DFT results

1. W3PN2 (No. 155): DFT-PBEsol heat of formation -0.1 eV/atom
2. Hf6VAs2 (No. 157), Nb substituting for Hf (12-fold site), 1 in 18: OFR2 (remark: doubtful: it includes the strain energy of another functional's geometry) energy of substitution 0.0 eV
3. cubic Laves phase PuIr2: DFT-PBEsol DOS near E_F (about ±0.4 eV) 2.131 states/eV per atom, near-E_F spin polarization 72.18 %, maximum atom-resolved spin moment 4.759 μ_B
4. Ga3PAs2 (C222), neutral As vacancy (site 1 of 3), 24-atom cell, from the pure elements: r²SCAN+D3(BJ)-ATM energy of formation 3.6 eV
5. K3NbO2Se2 (Fmm2): DFT-PBEsol conduction-band effective mass 1.06 m₀
6. Ba9SrCa2 (No. 123), neutral Ca on the Ba site (site 1 of 4), 24-atom cell: DFT-PBEsol DOS near E_F (about ±0.4 eV) 1.432 states/eV per atom
7. Cs2MnBr6 (No. 225): MACE-MPA-0 (machine-learned potential) (remark: without LO-TO splitting) highest optical phonon frequency at Γ 248 1/cm
8. RhPd4Zn5 (No. 123), (101) face, 8.9 Å film: DFT-PBEsol DOS near E_F (about ±0.2 eV) 0.367 states/eV per atom
9. Mo2S3Te (Cm): HSE06+D3 calculated band gap E_g 1.3 eV
10. KLiTe (No. 129): optB88-vdW (remark: doubtful) hole conductivity effective mass (directional harmonic mean) 0.548 m₀
11. Ba2Ca7 (No. 162), (10-10) face, 11.9 Å film: SevenNet-l3i5 (machine-learned potential) surface energy γ 0.2 J m-2
12. TaNbMnB4 (No. 44), (010) face, 6.4 Å film: DFT (r2SCAN) DOS near E_F (about ±0.2 eV) 0.409 states/eV per atom, near-E_F spin polarization 10.14 %, maximum atom-resolved spin moment 3.785 μ_B
13. anti-rutile Ti2N, (110) face, 10.4 Å film: DFT-PBEsol DOS near E_F (about ±0.2 eV) 0.814 states/eV per atom
14. Pd6AlSn2 (No. 189): DFT (r2SCAN) a-axis length 7.019 Å, c 3.435 Å, calculated density 10.23 g/cm^3, average distance from each atom to its closest neighbor 2.583 Å, closest atom–atom distance 2.480 Å
15. Hf2ZrSnS8 (No. 12), isolated sheet, 3 layers: r²SCAN+D3(BJ) electron affinity (EA) 5.6 eV
16. TiRhGe, slab model of the (11-20) surface, about 9 Å thick (on the ordered crystal's own axes), with Cu for the outermost Rh: hybrid DFT (HSE06) DOS near E_F (about ±0.2 eV) 0.451 states/eV per atom
17. Nb4IrPd3Si4 (No. 6), Ga substituting for Si (site 4 of 4), 1 in 8: optB88-vdW DOS near E_F (about ±0.4 eV) 0.529 states/eV per atom
18. Cd6Se4TeS (C222): DFT (r2SCAN) conduction-band effective mass 0.10 m₀
19. Sr2SnS3 (No. 15), (001) face, 11.9 Å film: hybrid DFT (HSE06) calculated band gap E_g 2.5 eV
20. Fe2Co3, slab model of the (0001) surface, about 10 Å thick ({111} on the underlying cubic axes): hybrid DFT (HSE06) (remark: not the ground state) total magnetic moment per atom 2.2 Bohr magnetons per atom
21. CaMnIrGe2 (No. 119), Ni substituting for Ir, 20% Ni: DFT (r2SCAN) DOS near E_F (about ±0.4 eV) 0.399 states/eV per atom, near-E_F spin polarization 14.52 %, M_tot per cell 15.64 μ_B, maximum atom-resolved spin moment 3.483 μ_B
22. Zr2FePd (P4/mmm): DFT (r2SCAN) a-axis length 3.275 Å, c 6.553 Å, calculated density 8.144 g/cm^3, average distance from each atom to its closest neighbor 2.810 Å, closest atom–atom distance 2.783 Å
23. La4PdAg3 (No. 123): PET-OMat-S (machine-learned potential) average volume per atom 27 Å3/atom
24. BaCu2In (No. 166), neutral Ba vacancy defect, 32-atom cell: DFT (r2SCAN) DOS near E_F (about ±0.4 eV) 0.521 states/eV per atom